Computed values

monoclinic ZrO2, Ni(Zr), charge +1, spin 1/2, about C1 symmetry, nucleus: Zr with 7 O at 2.04 to 2.26 Å, 4.23 Å from the atom with the most spin
functional: DD-PBE0 on HSE06 geometries
remark: not checked against measurements; a lower, rearranged state exists
⁹¹Zr quadrupole coupling constant CQ: -30.1 MHz

HfZrO4 (space group Pc), N on O's site next to Sc on Hf's site, polar orthorhombic phase, Hf and Zr in alternate (001) planes, charge +3, spin 1/2, on the O site with 2 Hf and 1 Zr at a mean 2.11 Å, about C1 symmetry, nucleus: Zr with 7 O at 2.09 to 2.31 Å, 3.06 Å from the atom with the most spin
functional: PBEsol on HSE06 geometries
⁹¹Zr quadrupole coupling constant CQ: -42.1 MHz
spin density integrated over the atom's Voronoi cell: 0.013 electrons